Computed values

Formula & Functional & Remark & Result \\
\hline
γ′-Cu$_{3}$Al(100) grown on trigonal SiO$_{2}$(01$\bar{1}$1) & r2SCAN+rVV10 & - & minimum interfacial distance 1.82 Å; dipole potential step across the interface 0.17 eV \\
a-Sr$_{0.8}$Ca$_{0.2}$O on 4H-SiC & dielectric-dependent PBE0 & a learned potential made the glass & calculated band-gap energy of the gate insulator 4.252 eV \\
Ba$_{3}$Ti on top of a-ZrO$_{2}$ & DFT (r2SCAN) & a learned potential made the glass; this method failed a lab check: effective work function on HfO₂ & effective workfunction Φ$_{eff}$ 3.531 eV \\
Pnma LaGaO3(001) on I-42m Cu2HgGeS4(110) & r2SCAN+rVV10 & - & work of separation per unit area 0.80 J m⁻²; minimum interfacial distance 1.90 Å; dipole potential step across the interface -0.05 eV \\
cubic Fe$_{4}$N(111)/hexagonal WS$_{2}$(0001) stack & r2SCAN+rVV10 with HSE06 band edges & this method failed a lab check: a barrier's change between two metals on one substrate & barrier height Φ$_{Bn}$ 0.55 eV; barrier height Φ$_{Bp}$ 0.95 eV \\
crystalline Zr$_{3}$HfN$_{4}$ on top of a-HfO$_{2}$, interfacial oxygen 2 nm⁻² & DFT (r2SCAN) & a learned potential made the glass & vacuum work function of the electrode cleaved from the insulator 4.686 eV; work of separation W$_{sep}$ without relaxation 4.029 J m⁻² \\
γ-AgI(110)/cubic CdTe(110) interface & hybrid DFT (HSE06) & not checked against measurements & valence band step from CdTe to AgI -0.31 eV; conduction band step from CdTe to AgI 0.66 eV \\
NiW on top of a-SiO$_{2}$ & DFT (r2SCAN) & a learned potential made the glass & effective workfunction Φ$_{eff}$ 4.296 eV; vacuum work function of the electrode cleaved from the insulator 4.496 eV; work of separation W$_{sep}$ without relaxation 0.997 J m⁻² \\
trigonal BaZnO$_{2}$(01$\bar{1}$2)/cubic CdSe(100) interface & r2SCAN+rVV10 with HSE06 band edges & - & valence band step from CdSe to BaZnO$_{2}$ -0.72 eV; conduction band step from CdSe to BaZnO$_{2}$ 1.87 eV \\
pyrite-type PdAs$_{2}$(110) grown on tetragonal Bi$_{2}$O$_{2}$Te(103) & r2SCAN+rVV10 & this method failed a lab check: work of separation & work of separation per unit area 0.82 J m⁻² \\
antifluorite Rh$_{2}$P(111) grown on trigonal ZrSe$_{2}$(0001) & r2SCAN+rVV10 & - & minimum interfacial distance 2.50 Å; dipole potential step across the interface -0.57 eV \\
tetragonal MnF$_{2}$(100) grown on tetragonal K$_{2}$MgH$_{4}$(001) & r2SCAN+rVV10 & - & work of separation per unit area 0.41 J m⁻²; minimum interfacial distance 1.79 Å; dipole potential step across the interface 1.74 eV \\
F-43m CuI(110) on F-43m InAs(110), fit 2 & r2SCAN+rVV10 & - & work of separation per unit interface area 0.29 J m⁻²; minimum distance across the interface 2.34 Å; potential energy step across the interfacial dipole layer 0.23 eV \\
orthorhombic LaAsTe(001)/orthorhombic BaTiO$_{3}$(100) interface & r2SCAN+rVV10 with HSE06 band edges & - & valence band step from BaTiO$_{3}$ to LaAsTe 3.34 eV; conduction band step from BaTiO$_{3}$ to LaAsTe 0.28 eV \\
Sr$_{3}$Ta on top of a-Al$_{2}$O$_{3}$ & r2SCAN with HSE06 band edges & a learned potential made the glass; doubtful & barrier height Φ$_{Bp}$ 4.967 eV \\
cubic SrO(100) grown on tetragonal SnO(001) & r2SCAN+rVV10 & - & work of separation per unit area 0.34 J m⁻²; minimum interfacial distance 3.63 Å; dipole potential step across the interface -0.09 eV \\
orthorhombic ScSi(010) grown on tetragonal TiAlN$_{2}$(001) [rock salt (100)] & r2SCAN+rVV10 & - & work of separation per unit area 1.71 J m⁻²; minimum interfacial distance 2.03 Å; contact potential difference V$_{CPD}$ 0.98 eV \\
P42/nmc HfO2(001) on Pmc21 InGaN2(100) [wurtzite (11-20)] & r2SCAN+rVV10 & - & work of separation per unit area 1.81 J m⁻²; minimum interfacial distance 1.87 Å; dipole potential step across the interface 0.48 eV \\
AlGaAs (Al fraction 0.625)/Ge heterostructure, strained to GaAs (110) & HSE06 + SOC & this method failed a lab check: barrier for electrons & conduction band step from Al$_{0.625}$Ga$_{0.375}$As to Ge -0.245 eV \\
monoclinic SrBi$_{2}$O$_{4}$(100)/cubic ZnGa$_{2}$O$_{4}$(110) interface & r2SCAN+rVV10 with HSE06 band edges & - & valence band step from ZnGa$_{2}$O$_{4}$ to SrBi$_{2}$O$_{4}$ 1.95 eV; conduction band step from ZnGa$_{2}$O$_{4}$ to SrBi$_{2}$O$_{4}$ 1.07 eV \\
Pnnm Zr2Se(110) on Fm-3m KI(100) & r2SCAN+rVV10 with HSE06 band edges & this method failed a lab check: a barrier's change between two metals on one substrate & barrier height Φ$_{Bn}$ 0.57 eV; barrier height Φ$_{Bp}$ 4.14 eV \\
CuZn(110)/Y$_{2}$Si$_{2}$O$_{7}$(110) (thortveitite structure) & r2SCAN+rVV10 & - & equilibrium interfacial distance d$_{0}$ 2.38 Å \\
cubic LaSb(100) grown on hexagonal InGaO$_{3}$(10$\bar{1}$2) & r2SCAN+rVV10 & this method failed a lab check: work of separation & work of separation per unit area 1.29 J m⁻² \\
crystalline TaTc on top of a-ZrO$_{2}$, interfacial oxygen 2 nm⁻² & DFT (r2SCAN) & a learned potential made the glass; this method failed its lab check & effective workfunction Φ$_{eff}$ 3.865 eV \\
cubic BN(110) grown on fcc Au(110) & r2SCAN+rVV10 & an idealized interface; this method failed its lab check & inverse interfacial capacitance density including ionic relaxation -1.5 m²/F; interface contribution to EOT (relaxed ions) -0.5 Å \\
H-terminated diamond(100)/ZrC interface & DFT (r2SCAN) & - & interface energy 2.16 J m⁻² \\
β-Al0.5In0.5GaO3/β-Al0.5In0.25Ga1.25O3 on β-Ga2O3(010) & a dielectric-dependent hybrid + SOC & - & conduction band step from β-Al$_{0.5}$In$_{0.5}$GaO$_{3}$ to β-Al$_{0.5}$In$_{0.25}$Ga$_{1.25}$O$_{3}$ 0.346 eV; calculated band gap of β-Al$_{0.5}$In$_{0.5}$GaO$_{3}$ 4.691 eV; calculated band gap of β-Al$_{0.5}$In$_{0.25}$Ga$_{1.25}$O$_{3}$ 5.172 eV \\
cubic AuZn(110) grown on tetragonal AlInP$_{2}$(112) [zincblende (110)] & r2SCAN+rVV10 & this method failed a lab check: work of separation & work of separation per unit area 1.52 J m⁻² \\
a-Al$_{0.6}$Nd$_{0.4}$O$_{1.09}$N$_{0.27}$ on GaN & r2SCAN with hybrid band edges & a learned potential made the glass; this method failed a lab check: barrier for electrons; 4f levels left out & conduction band step from GaN to Al$_{0.6}$Nd$_{0.4}$O$_{1.09}$N$_{0.27}$ 1.69 eV \\
Fm-3m PrH2(111) on R3c Ag3AsS3(11-20) & r2SCAN+rVV10 & - & minimum interfacial distance 2.76 Å; dipole potential step across the interface -1.69 eV \\
P3121 Te(10-10) on Cmcm DyCl3(001) & r2SCAN+rVV10 & - & work of separation per unit area 0.16 J m⁻²; minimum interfacial distance 3.47 Å; dipole potential step across the interface 0.03 eV \\
AgMg(110)/HfO$_{2}$(101) (tetragonal zirconia structure) & r2SCAN+rVV10 & this method failed a lab check: a work of adhesion's change between two substrates & interface separation energy 0.96 J m⁻²; adhesion work (no more than twice the surface energy of the metal) 0.96 J m⁻²; equilibrium contact angle 97 degrees \\